Within HSE06 hybrid DFT, V_O + 2H near the interface of a-Al2O3 on bixbyite In2O3(001) (5.2 Å from interface 1 on the amorphous Al2O3 side) (remark: one site in one model; a nearby site is lower; a lower state of another sort isn't counted; a lower structure may be missing; not checked against measurements) is found to have a −ΔE for the capture of 2 free H atoms, with q = +2 before and after capture of 6.33 eV.

a Ga vacancy with added 2 H near the interface of amorphous SiO2 on amorphous InGaZnO4 (2.6 Å from interface 1 on the amorphous InGaZnO4 side) was studied in HISS (remark: one site in one model; the defect moves or rebonds away from this site; includes a wider rearrangement of the stack; an unsure charge correction; not checked against measurements), where its −ΔE for the capture of 2 free H atoms, with q = +3 before and after capture equals 9.33 eV and its passivation energy gain relative to 2 free H atoms (positive = bound), for the Fermi level at EV in a-InGaZnO4 equals 11.14 eV.

complex of one oxygen vacancy and 2 hydrogen atoms near the a-HfO2/a-In2O3 interface (2.4 Å from interface 1 on the amorphous In2O3 side) was studied in HISS (remark: one site in one model; a lower structure may be missing; not checked against measurements), where its −ΔE for the capture of 2 free H atoms, with q = +2 before and after capture equals 5.17 eV and its energy required to remove 2 H as free atoms, with EF at the CBM of amorphous In2O3 equals 5.17 eV.

Within HSE06 hybrid DFT, complex of one oxygen vacancy and 2 hydrogen atoms near the a-HfO2/a-In3GaZn2O8 interface (0.0 Å from interface 2 on the amorphous HfO2 side) (remark: one site in one model; includes a wider rearrangement of the stack; not checked against measurements) is found to have a −ΔE for the capture of 2 free H atoms, with q = 0 before and after capture of 4.37 eV.

Within HSE06 hybrid DFT, complex of one oxygen vacancy and 2 hydrogen atoms near the a-Al2O3/a-InGa3Zn2O8 interface (0.4 Å from interface 2 on the amorphous Al2O3 side) (remark: one site in one model; includes a wider rearrangement of the stack; a lower structure may be missing; the passivant doesn't stay bonded at the defect; an unsure charge correction; not checked against measurements) is found to have a passivation energy gain relative to 2 free H atoms (positive = bound), for the Fermi level at EV in a-InGa3Zn2O8 of 10.32 eV and an Eb relative to 2 free H atoms (positive if bound), EF at midgap of a-InGa3Zn2O8 of 7.46 eV.

Within HISS, complex of one oxygen vacancy and 2 hydrogen atoms near the a-Al2O3/a-In3GaZn2O8 interface (0.4 Å from interface 2 on the amorphous Al2O3 side) (remark: one site in one model; a nearby site is lower; a lower state of another sort isn't counted; includes a wider rearrangement of the stack; a lower structure may be missing; not checked against measurements) is found to have a −ΔE for the capture of 2 free H atoms, with q = +2 before and after capture of 5.01 eV and an energy required to remove 2 H as free atoms, with EF at the CBM of amorphous In3GaZn2O8 of 5.01 eV.

Within HSE06 hybrid DFT, complex of one oxygen vacancy and 2 hydrogen atoms near the a-Al2O3/a-InGaZnO4 interface (6.4 Å from interface 1 on the amorphous InGaZnO4 side) (remark: one site in one model; the defect moves or rebonds away from this site; a lower structure may be missing; includes a wider rearrangement of the stack; not checked against measurements) is found to have a −ΔE for the capture of 2 free H atoms, with q = +2 before and after capture of 5.12 eV and an energy required to remove 2 H as free atoms, with EF at the CBM of amorphous InGaZnO4 of 5.12 eV.

Within HISS, complex of one oxygen vacancy and 2 hydrogen atoms near the a-Al2O3/a-InGaZn4O7 interface (6.4 Å from interface 1 on the amorphous InGaZn4O7 side) (remark: one site in one model; a lower structure may be missing; the passivant doesn't stay bonded at the defect; a nearby site is lower; a lower state of another sort isn't counted; includes a wider rearrangement of the stack; not checked against measurements) is found to have a −ΔE for the capture of 2 free H atoms, with q = +2 before and after capture of 6.48 eV.

an O vacancy with added 2 H near the interface of amorphous HfO2 on amorphous InGaZnO4 (6.3 Å into the amorphous InGaZnO4 from interface 1) was studied in HISS (remark: one site in one model; a nearby site is lower; a lower state of another sort isn't counted; a lower structure may be missing; the passivant doesn't stay bonded at the defect; includes a wider rearrangement of the stack; not checked against measurements), where its −ΔE for the capture of 2 free H atoms, with q = +2 before and after capture equals 6.01 eV, its passivation energy gain relative to 2 free H atoms (positive = bound), for the Fermi level at EV in a-InGaZnO4 equals 11.85 eV and its Eb relative to 2 free H atoms (positive if bound), EF at midgap of a-InGaZnO4 equals 8.30 eV.

Within r2SCAN meta-GGA, complex of one oxygen vacancy and 2 hydrogen atoms near the a-HfO2/a-InGaZn4O7 interface (0.9 Å from interface 2 on the amorphous InGaZn4O7 side) (remark: one site in one model; a nearby site is lower; a lower state of another sort isn't counted; a lower structure may be missing; the passivant doesn't stay bonded at the defect; not checked against measurements) is found to have a passivation energy gain relative to 2 free H atoms (positive = bound), for the Fermi level at EV in a-InGaZn4O7 of 8.78 eV.

an O vacancy with added 2 H near the interface of amorphous HfO2 on amorphous InGa3Zn2O8 (1.0 Å into the amorphous HfO2 from interface 1) was studied in HISS (remark: one site in one model; includes a wider rearrangement of the stack; a lower structure may be missing; not checked against measurements), where its −ΔE for the capture of 2 free H atoms, with q = +2 before and after capture equals 4.07 eV and its energy required to remove 2 H as free atoms, with EF at the CBM of amorphous InGa3Zn2O8 equals 4.07 eV.

Within r2SCAN meta-GGA, complex of one oxygen vacancy and 2 hydrogen atoms near the a-Al2O3/a-SiO2 interface (0.6 Å from interface 1 on the amorphous Al2O3 side) (remark: one site in one model; a lower structure may be missing; the passivant doesn't stay bonded at the defect; includes a wider rearrangement of the stack; an unsure charge correction; its depth differs with its charge; not checked against measurements) is found to have a passivation energy gain relative to 2 free H atoms (positive = bound), for the Fermi level at EV in a-Al2O3 of 7.75 eV.

Within HSE06 hybrid DFT, complex of one oxygen vacancy and 2 hydrogen atoms near the a-HfO2/a-SiO2 interface (0.3 Å from interface 1 on the amorphous HfO2 side) (remark: one site in one model; a lower structure may be missing; the passivant doesn't stay bonded at the defect; a nearby site is lower; a lower state of another sort isn't counted; an unsure charge correction; not checked against measurements) is found to have a passivation energy gain relative to 2 free H atoms (positive = bound), for the Fermi level at EV in a-HfO2 of 9.17 eV.